First-principles data

- CuNbTe2 (P21/m), relaxed using the r2SCAN functional, b the shortest axis and c the longest: DFT (PBEsol) ⟨vF⟩ 3.35 ×10⁵ m/s
- a single Ru adatom on Ta(110) with In in a quarter of its top layer: DFT (PBEsol) (remark: not checked against measurements; the added element's arrangement is assumed) lowest-barrier direction's hop activation energy 1.861 eV, activation barrier for atomic exchange between the adatom and the surface layer 1.475 eV
- reaction of the OH⁻ anion with Hf(OH)3–OHf(OH)3 (model compound for HfO2) that cleaves the Hf–O linkage in water, hydrolytic pathway, 1 M etchant, 2 added explicit waters: LC-ωPBE-D3(BJ)/SMD//B3LYP-D4 (remark: this method missed its lab check; the metal has fewer neighbors than in many solids, so may react far more easily than its film; the metal may hold too few waters; ωB97M-V's barriers on metals are below measured ones; forms with a further bridge, which can be much lower, were left out) effective activation Gibbs energy at 25 °C (maximum rise above the lowest preceding minimum, reactants included) 57.4 kJ/mol, decadic logarithm of the Eyring–Polanyi rate per bond in s⁻¹ at 25 °C with etchant at 1 mol dm⁻³ 2.7
- Si28B6P4O75 model of BPSG with three B and two P for every 14 Si, reaction B-O + HCl → B-Cl + H-O of one molecule with one B-O bond, attack on B with 3 O ligands, at one bond of length 1.37 Å selected for a low TS, leaving O attached to 1 B and 1 Si at 118° relative to the bond: transition-state theory on r2SCAN+rVV10 (remark: not checked against measurements; the glass is a bond-switching model; may be several orders of magnitude too high; the attacked bond doesn't fully break; no tunnelling or back reaction) log₁₀ k (k in s⁻¹, from the reactant complex, 25 °C) -9.4, base-10 logarithm of the per-bond reaction rate in s⁻¹ under equilibrium with the gas phase (p = 1 bar, T = 25 °C) -9.4
- elementary step CH3N(C)CH2* → CH3NC* + CH2* on CoAl(110) with mixed Al/Co termination: harmonic transition-state theory on optB88-vdW//rev-vdW-DF2 (remark: the same calculation in rev-vdW-DF2 missed its lab check on barriers; the program warned about an electronic state) decadic logarithm of the forward rate coefficient in s⁻¹ at 200 °C 4.1, decadic logarithm of the forward rate coefficient in s⁻¹ at 300 °C 5.7, decadic logarithm of the forward rate coefficient in s⁻¹ at 400 °C 6.9, log10 kb (s⁻¹ per site, unit coverages) at 300 °C 1.6
- Co(CO)* on Si-terminated CoSi2(111): rev-vdW-DF2 q_ads (Bader) -0.27 e, work function shift on adsorption at 1 adsorbate per 1.12 nm² 0.21 eV, highest-frequency harmonic mode of the adsorbate 1993 cm-1
- the gas-phase dissociation NiF⁻ → Ni⁻ + F: ωB97M-V//ωB97X-D3(BJ) (remark: not checked against measurements; a ground state's spin is unsure; an electronic state is unsure) ΔE_diss(0 K) 4.86 eV
- TiSi (Pnma), unsupported Ø 0.85 nm nanowire with [010] axial orientation, made, 14 atoms/cell, cell formula Ti7Si7: RPBE on rescaled r2SCAN geometries (remark: not checked against measurements) per-atom excess energy E_exc vs. bulk (0 K) 0.931 eV atom⁻¹, excess energy per unit nominal surface area at 0 K 2.11 J m⁻²